Calculated properties

Task: estimate the DFT (PBE) result for manganese nickel nitride (space group No. 221) (under uniaxial strain of +1.5% in the [001] direction).
Answer: net magnetic moment 1.5 μB per atom